DFT results

Crystal, System, Method, Mean length of its Si-Si bonds to the surface (before the kick) [Å], Mean Si-F bond length within the group (before the kick) [Å], Total Bader charge of the group (before the kick) [e]
"Si₀.₅Ge₀.₅ (100) (2×1) dimer-reconstructed surface, one H per dimer atom, partly F-substituted (4.9 F/nm² in place of H)", "recoil ejection of SiF2 from the surface, kick along the outward normal to the group SiF2 as a whole, which has 2 Si-Si bonds to the surface and whose Si lies 3.01 Å below the highest atom, 1.22 nm² cell at 0 K", r2SCAN, 2.34, 1.61, -0.30